Computed values

formula	space group	method	result
ordered SnI1.75Br0.25	No. 156	r²SCAN+rVV10	mean Bader basin volume V_Bader of Sn 25.0 Å³; mean Bader basin volume V_Bader of I 47.9 Å³; mean Bader basin volume V_Bader of Br 39.2 Å³
Ca2ScTe4Y	No. 10	r²SCAN+rVV10	mean Bader basin volume V_Bader of Ca 14.5 Å³; mean Bader basin volume V_Bader of Y 16.9 Å³; mean Bader basin volume V_Bader of Sc 13.3 Å³; mean Bader basin volume V_Bader of Te 43.5 Å³
C14H14AgClN4O4	P-1	r²SCAN+rVV10	mean Bader basin volume V_Bader of Ag 22.8 Å³; mean Bader basin volume V_Bader of C 9.8 Å³; mean Bader basin volume V_Bader of O 16.7 Å³; mean Bader basin volume V_Bader of N 11.7 Å³; mean Bader basin volume V_Bader of H 6.1 Å³; mean Bader basin volume V_Bader of Cl 5.5 Å³
As4CaPd3Sr2	No. 115	DFT (r2SCAN)	mean Bader basin volume V_Bader of Sr 19.2 Å³; mean Bader basin volume V_Bader of Ca 13.4 Å³; mean Bader basin volume V_Bader of Pd 22.1 Å³; mean Bader basin volume V_Bader of As 25.1 Å³
AuCaSn	No. 62	DFT (r2SCAN)	mean Bader basin volume V_Bader of Ca 14.3 Å³; mean Bader basin volume V_Bader of Au 30.2 Å³; mean Bader basin volume V_Bader of Sn 27.4 Å³
Mg12Pd7Sr2	No. 174	DFT (r2SCAN)	mean Bader basin volume V_Bader of Sr 20.3 Å³; mean Bader basin volume V_Bader of Mg 7.5 Å³; mean Bader basin volume V_Bader of Pd 42.6 Å³
Br6K2PuRb	No. 14	r²SCAN+U	mean Bader basin volume V_Bader of Rb 29.2 Å³; mean Bader basin volume V_Bader of K 23.4 Å³; mean Bader basin volume V_Bader of Pu 21.5 Å³; mean Bader basin volume V_Bader of Br 45.5 Å³
AgF6LiZr	No. 163	DFT (r2SCAN)	mean Bader basin volume V_Bader of Li 3.0 Å³; mean Bader basin volume V_Bader of Ag 20.3 Å³; mean Bader basin volume V_Bader of Zr 9.9 Å³; mean Bader basin volume V_Bader of F 15.7 Å³
CrMg14MnO16	No. 47	r²SCAN+U	mean Bader basin volume V_Bader of Mg 4.5 Å³; mean Bader basin volume V_Bader of Mn 9.0 Å³; mean Bader basin volume V_Bader of Cr 9.2 Å³; mean Bader basin volume V_Bader of O 14.0 Å³
Bi2Cs4S5	No. 8	r²SCAN+rVV10	mean Bader basin volume V_Bader of Cs 38.3 Å³; mean Bader basin volume V_Bader of Bi 34.4 Å³; mean Bader basin volume V_Bader of S 38.0 Å³
In2ScTe4Tm	No. 10	r²SCAN+rVV10	mean Bader basin volume V_Bader of Tm 16.5 Å³; mean Bader basin volume V_Bader of Sc 12.3 Å³; mean Bader basin volume V_Bader of In 28.6 Å³; mean Bader basin volume V_Bader of Te 41.0 Å³
Hf2NiSi3	No. 69	DFT (r2SCAN)	mean Bader basin volume V_Bader of Hf 13.7 Å³; mean Bader basin volume V_Bader of Ni 15.7 Å³; mean Bader basin volume V_Bader of Si 16.4 Å³